junction between Ge$_{0.78125}$Si$_{0.21875}$ and silicon (substrate: Si(001)) by HSE06 + spin-orbit coupling → conduction band step from Ge0.78125Si0.21875 to Si -0.287 eV, valence band step from Si to Ge0.78125Si0.21875 0.820 eV, calculated band gap E$_{g}$ of Ge0.78125Si0.21875 0.590 eV, calculated band gap E$_{g}$ of Si 1.123 eV
junction between In$_{0.5625}$Al$_{0.1875}$Ga$_{0.25}$P and Al$_{0.75}$Ga$_{0.25}$As$_{0.875}$P$_{0.125}$ (substrate: GaAs(001)) by HSE06 + spin-orbit coupling → conduction band step from In$_{0.5625}$Al$_{0.1875}$Ga$_{0.25}$P to Al$_{0.75}$Ga$_{0.25}$As$_{0.875}$P$_{0.125}$ -0.027 eV, valence band step from Al$_{0.75}$Ga$_{0.25}$As$_{0.875}$P$_{0.125}$ to In$_{0.5625}$Al$_{0.1875}$Ga$_{0.25}$P -0.104 eV, calculated band gap E$_{g}$ of In$_{0.5625}$Al$_{0.1875}$Ga$_{0.25}$P 2.085 eV, calculated band gap E$_{g}$ of Al$_{0.75}$Ga$_{0.25}$As$_{0.875}$P$_{0.125}$ 1.954 eV
junction between In$_{0.75}$Ga$_{0.25}$P$_{0.8125}$Sb$_{0.1875}$ and indium phosphide (substrate: InP(001)) by HSE06 + spin-orbit coupling → conduction band step from In$_{0.75}$Ga$_{0.25}$P$_{0.8125}$Sb$_{0.1875}$ to InP -0.030 eV, valence band step from InP to In$_{0.75}$Ga$_{0.25}$P$_{0.8125}$Sb$_{0.1875}$ 0.442 eV, calculated band gap E$_{g}$ of In$_{0.75}$Ga$_{0.25}$P$_{0.8125}$Sb$_{0.1875}$ 0.973 eV, calculated band gap E$_{g}$ of InP 1.384 eV
junction between Sr0.5Ba0.5TiO3 and PbTi0.75Sn0.25O3 (substrate: PbTi0.75Sn0.25O3(001)) by a dielectric-dependent hybrid + spin-orbit coupling (remark: this method failed a lab check: barrier for electrons) → conduction band step from Sr0.5Ba0.5TiO3 to PbTi0.75Sn0.25O3 -0.048 eV
junction between Sr$_{0.5}$Pb$_{0.5}$Hf$_{0.75}$Ge$_{0.25}$O$_{3}$ and SrSn$_{0.75}$Zr$_{0.25}$O$_{3}$ (substrate: Sr$_{0.5}$Pb$_{0.5}$Hf$_{0.75}$Ge$_{0.25}$O$_{3}$(001)) by a dielectric-dependent hybrid + spin-orbit coupling (remark: this method failed a lab check: barrier for electrons) → conduction band step from Sr0.5Pb0.5Hf0.75Ge0.25O3 to SrSn0.75Zr0.25O3 -0.036 eV
junction between LaLu0.25In0.75O3 and strontium zirconate (substrate: LaLu0.25In0.75O3(001)) by a dielectric-dependent hybrid + spin-orbit coupling (remark: this method failed a lab check: barrier for electrons) → conduction band step from LaLu0.25In0.75O3 to SrZrO3 0.035 eV
junction between Si$_{0.3125}$Ge$_{0.625}$Sn$_{0.0625}$ and germanium (substrate: Ge(001)) by HSE06 + spin-orbit coupling → conduction band step from Si$_{0.3125}$Ge$_{0.625}$Sn$_{0.0625}$ to Ge 0.031 eV, valence band step from Ge to Si$_{0.3125}$Ge$_{0.625}$Sn$_{0.0625}$ -0.128 eV, calculated band gap E$_{g}$ of Si$_{0.3125}$Ge$_{0.625}$Sn$_{0.0625}$ 0.813 eV, calculated band gap E$_{g}$ of Ge 0.716 eV
CdS0.25Te0.75/MgS0.125Te0.875 on Cd0.5Mg0.5Te(110) by HSE06 + spin-orbit coupling → conduction band step from CdS$_{0.25}$Te$_{0.75}$ to MgS$_{0.125}$Te$_{0.875}$ 1.079 eV, valence band step from MgS$_{0.125}$Te$_{0.875}$ to CdS$_{0.25}$Te$_{0.75}$ 0.519 eV, calculated band gap E$_{g}$ of CdS$_{0.25}$Te$_{0.75}$ 1.011 eV, calculated band gap E$_{g}$ of MgS$_{0.125}$Te$_{0.875}$ 2.608 eV
junction between ZnTe$_{0.5625}$S$_{0.4375}$ and Hg$_{0.6875}$Mg$_{0.3125}$S$_{0.9375}$Se$_{0.0625}$ (substrate: InP(110)) by HSE06 + spin-orbit coupling → conduction band step from ZnTe0.5625S0.4375 to Hg0.6875Mg0.3125S0.9375Se0.0625 -1.233 eV, valence band step from Hg0.6875Mg0.3125S0.9375Se0.0625 to ZnTe0.5625S0.4375 0.689 eV, calculated band gap E$_{g}$ of ZnTe0.5625S0.4375 1.800 eV, calculated band gap E$_{g}$ of Hg$_{0.6875}$Mg$_{0.3125}$S$_{0.9375}$Se$_{0.0625}$ 1.257 eV
junction between In$_{0.625}$Al$_{0.25}$Ga$_{0.125}$P and In$_{0.75}$Al$_{0.25}$As$_{0.8125}$P$_{0.1875}$ (substrate: InP(001)) by HSE06 + spin-orbit coupling → conduction band step from In$_{0.625}$Al$_{0.25}$Ga$_{0.125}$P to In$_{0.75}$Al$_{0.25}$As$_{0.8125}$P$_{0.1875}$ -0.384 eV, valence band step from In$_{0.75}$Al$_{0.25}$As$_{0.8125}$P$_{0.1875}$ to In$_{0.625}$Al$_{0.25}$Ga$_{0.125}$P -0.288 eV, calculated band gap E$_{g}$ of In$_{0.625}$Al$_{0.25}$Ga$_{0.125}$P 1.729 eV, calculated band gap E$_{g}$ of In$_{0.75}$Al$_{0.25}$As$_{0.8125}$P$_{0.1875}$ 1.058 eV
MgS0.625Te0.375/Hg0.375Cd0.625S0.9375Se0.0625 on InP(001) by HSE06 + spin-orbit coupling → conduction band step from MgS$_{0.625}$Te$_{0.375}$ to Hg$_{0.375}$Cd$_{0.625}$S$_{0.9375}$Se$_{0.0625}$ -1.849 eV, valence band step from Hg$_{0.375}$Cd$_{0.625}$S$_{0.9375}$Se$_{0.0625}$ to MgS$_{0.625}$Te$_{0.375}$ 0.447 eV, calculated band gap E$_{g}$ of MgS$_{0.625}$Te$_{0.375}$ 2.732 eV, calculated band gap E$_{g}$ of Hg$_{0.375}$Cd$_{0.625}$S$_{0.9375}$Se$_{0.0625}$ 1.330 eV
junction between aluminum antimonide and In$_{0.5625}$Ga$_{0.4375}$As$_{0.125}$Sb$_{0.875}$ (substrate: GaSb(001)) by HSE06 + spin-orbit coupling → conduction band step from AlSb to In$_{0.5625}$Ga$_{0.4375}$As$_{0.125}$Sb$_{0.875}$ -0.738 eV, valence band step from In$_{0.5625}$Ga$_{0.4375}$As$_{0.125}$Sb$_{0.875}$ to AlSb -0.503 eV, calculated band gap E$_{g}$ of AlSb 1.456 eV, calculated band gap E$_{g}$ of In$_{0.5625}$Ga$_{0.4375}$As$_{0.125}$Sb$_{0.875}$ 0.215 eV
junction between Ga$_{0.5}$In$_{0.5}$As and indium phosphide (substrate: AlAs$_{0.5625}$Sb$_{0.4375}$(001)) by HSE06 + spin-orbit coupling → conduction band step from Ga0.5In0.5As to InP 0.293 eV, valence band step from InP to Ga0.5In0.5As 0.438 eV, calculated band gap E$_{g}$ of Ga0.5In0.5As 0.654 eV, calculated band gap E$_{g}$ of InP 1.385 eV
junction between CdSe$_{0.6875}$S$_{0.3125}$ and MgTe$_{0.3125}$Se$_{0.6875}$ (substrate: GaSb(110)) by HSE06 + spin-orbit coupling → conduction band step from CdSe0.6875S0.3125 to MgTe0.3125Se0.6875 1.273 eV, valence band step from MgTe0.3125Se0.6875 to CdSe0.6875S0.3125 0.078 eV, calculated band gap E$_{g}$ of CdSe0.6875S0.3125 1.473 eV, calculated band gap E$_{g}$ of MgTe0.3125Se0.6875 2.824 eV
junction between indium phosphide and AlSb$_{0.6875}$P$_{0.3125}$ (substrate: InP(001)) by HSE06 + spin-orbit coupling → conduction band step from InP to AlSb0.6875P0.3125 0.571 eV, valence band step from AlSb0.6875P0.3125 to InP -0.606 eV, calculated band gap E$_{g}$ of InP 1.384 eV, calculated band gap E$_{g}$ of AlSb0.6875P0.3125 1.349 eV
junction between Ga$_{0.1875}$In$_{0.8125}$Sb and cadmium telluride (substrate: InSb(110)) by HSE06 + spin-orbit coupling (remark: a layer has next to no gap; this method failed a lab check: barrier for electrons) → conduction band step from Ga0.1875In0.8125Sb to CdTe 0.592 eV
junction between Sr$_{0.5}$Pb$_{0.5}$Hf$_{0.25}$Ti$_{0.75}$O$_{3}$ and calcium hafnate (substrate: CaHfO$_{3}$(001)) by a dielectric-dependent hybrid + spin-orbit coupling (remark: this method failed a lab check: barrier for electrons) → conduction band step from Sr$_{0.5}$Pb$_{0.5}$Hf$_{0.25}$Ti$_{0.75}$O$_{3}$ to CaHfO$_{3}$ 2.665 eV
junction between lanthanum gallate and La$_{0.5}$Bi$_{0.5}$Al$_{0.25}$Sc$_{0.75}$O$_{3}$ (substrate: La$_{0.5}$Bi$_{0.5}$Al$_{0.25}$Sc$_{0.75}$O$_{3}$(001)) by a dielectric-dependent hybrid + spin-orbit coupling (remark: this method failed a lab check: barrier for electrons) → conduction band step from LaGaO$_{3}$ to La$_{0.5}$Bi$_{0.5}$Al$_{0.25}$Sc$_{0.75}$O$_{3}$ -0.717 eV
Al0.625Ga0.375P0.0625Sb0.9375/InP0.75Sb0.25 on GaSb(001) by HSE06 + spin-orbit coupling → conduction band step from Al$_{0.625}$Ga$_{0.375}$P$_{0.0625}$Sb$_{0.9375}$ to InP$_{0.75}$Sb$_{0.25}$ -0.968 eV, valence band step from InP$_{0.75}$Sb$_{0.25}$ to Al$_{0.625}$Ga$_{0.375}$P$_{0.0625}$Sb$_{0.9375}$ 0.254 eV, calculated band gap E$_{g}$ of Al$_{0.625}$Ga$_{0.375}$P$_{0.0625}$Sb$_{0.9375}$ 1.336 eV, calculated band gap E$_{g}$ of InP$_{0.75}$Sb$_{0.25}$ 0.622 eV
In0.1875Al0.5Ga0.3125N/GaN on GaN(0001) by HSE06 + spin-orbit coupling → conduction band step from In$_{0.1875}$Al$_{0.5}$Ga$_{0.3125}$N to GaN -0.015 eV, calculated band gap E$_{g}$ of In$_{0.1875}$Al$_{0.5}$Ga$_{0.3125}$N 3.369 eV, calculated band gap E$_{g}$ of GaN 3.223 eV
junction between Ge$_{0.90625}$Si$_{0.09375}$ and GaAs$_{0.75}$P$_{0.125}$Sb$_{0.125}$ (substrate: Ge(110)) by HSE06 + spin-orbit coupling (remark: this method failed a lab check: barrier for electrons) → conduction band step from Ge0.90625Si0.09375 to GaAs0.75P0.125Sb0.125 0.070 eV
junction between In$_{0.1875}$Ga$_{0.8125}$As$_{0.1875}$Sb$_{0.8125}$ and Ga$_{0.3125}$Al$_{0.6875}$Sb (substrate: InAs(110)) by HSE06 + spin-orbit coupling → conduction band step from In0.1875Ga0.8125As0.1875Sb0.8125 to Ga0.3125Al0.6875Sb 0.696 eV, valence band step from Ga0.3125Al0.6875Sb to In0.1875Ga0.8125As0.1875Sb0.8125 0.210 eV, calculated band gap E$_{g}$ of In$_{0.1875}$Ga$_{0.8125}$As$_{0.1875}$Sb$_{0.8125}$ 0.367 eV, calculated band gap E$_{g}$ of Ga0.3125Al0.6875Sb 1.273 eV
junction between Mg0.9375Zn0.0625Te and Mg0.6875Zn0.3125Te (substrate: Mg0.6875Zn0.3125Te(001)) by HSE06 + spin-orbit coupling → conduction band step from Mg0.9375Zn0.0625Te to Mg0.6875Zn0.3125Te -0.185 eV, valence band step from Mg0.6875Zn0.3125Te to Mg0.9375Zn0.0625Te -0.179 eV, calculated band gap E$_{g}$ of Mg0.9375Zn0.0625Te 2.909 eV, calculated band gap E$_{g}$ of Mg0.6875Zn0.3125Te 2.545 eV
junction between strontium hafnate and Ba$_{0.5}$Ca$_{0.5}$Zr$_{0.25}$Ti$_{0.75}$O$_{3}$ (substrate: Ca$_{0.5}$Pb$_{0.5}$SnO$_{3}$(001)) by a dielectric-dependent hybrid + spin-orbit coupling (remark: this method failed a lab check: barrier for electrons) → conduction band step from SrHfO$_{3}$ to Ba$_{0.5}$Ca$_{0.5}$Zr$_{0.25}$Ti$_{0.75}$O$_{3}$ -2.290 eV
junction between AgNb$_{0.5}$Ta$_{0.5}$O$_{3}$ and lead metagermanate (substrate: PbGeO$_{3}$(001)) by a dielectric-dependent hybrid + spin-orbit coupling (remark: this method failed a lab check: barrier for electrons) → conduction band step from AgNb0.5Ta0.5O3 to PbGeO3 -1.691 eV
junction between indium arsenide and InP$_{0.875}$As$_{0.125}$ (substrate: InP(110)) by HSE06 + spin-orbit coupling → conduction band step from InAs to InP0.875As0.125 0.341 eV, valence band step from InP0.875As0.125 to InAs 0.528 eV, calculated band gap E$_{g}$ of InAs 0.375 eV, calculated band gap E$_{g}$ of InP0.875As0.125 1.244 eV
junction between GaP$_{0.25}$As$_{0.75}$ and gallium arsenide (substrate: GaAs$_{0.875}$P$_{0.125}$(001)) by HSE06 + spin-orbit coupling → conduction band step from GaP0.25As0.75 to GaAs -0.124 eV, valence band step from GaAs to GaP0.25As0.75 -0.110 eV, calculated band gap E$_{g}$ of GaP0.25As0.75 1.570 eV, calculated band gap E$_{g}$ of GaAs 1.335 eV
AlAs/Zn0.5Mg0.5S0.875Te0.125 on Ge(110) by HSE06 + spin-orbit coupling (remark: this method failed a lab check: barrier for electrons) → conduction band step from AlAs to Zn$_{0.5}$Mg$_{0.5}$S$_{0.875}$Te$_{0.125}$ 0.088 eV
junction between Al$_{0.125}$In$_{0.875}$As and InP$_{0.25}$As$_{0.75}$ (substrate: GaSb(001)) by HSE06 + spin-orbit coupling → conduction band step from Al0.125In0.875As to InP0.25As0.75 -0.041 eV, valence band step from InP0.25As0.75 to Al0.125In0.875As 0.029 eV, calculated band gap E$_{g}$ of Al0.125In0.875As 0.448 eV, calculated band gap E$_{g}$ of InP0.25As0.75 0.435 eV
junction between gallium arsenide and In$_{0.5625}$Al$_{0.3125}$Ga$_{0.125}$P (substrate: GaAs(001)) by HSE06 + spin-orbit coupling → conduction band step from GaAs to In$_{0.5625}$Al$_{0.3125}$Ga$_{0.125}$P 0.313 eV, valence band step from In$_{0.5625}$Al$_{0.3125}$Ga$_{0.125}$P to GaAs 0.598 eV, calculated band gap E$_{g}$ of GaAs 1.304 eV, calculated band gap E$_{g}$ of In$_{0.5625}$Al$_{0.3125}$Ga$_{0.125}$P 2.215 eV
junction between GaSb$_{0.75}$P$_{0.25}$ and ZnTe$_{0.375}$Se$_{0.625}$ (substrate: InP(110)) by HSE06 + spin-orbit coupling (remark: this method failed a lab check: barrier for electrons) → conduction band step from GaSb0.75P0.25 to ZnTe0.375Se0.625 -0.142 eV
junction between Ge$_{0.125}$Si$_{0.875}$ and germanium (substrate: Si(110)) by HSE06 + spin-orbit coupling → conduction band step from Ge0.125Si0.875 to Ge 0.111 eV, valence band step from Ge to Ge0.125Si0.875 -0.954 eV, calculated band gap E$_{g}$ of Ge0.125Si0.875 1.016 eV, calculated band gap E$_{g}$ of Ge 0.173 eV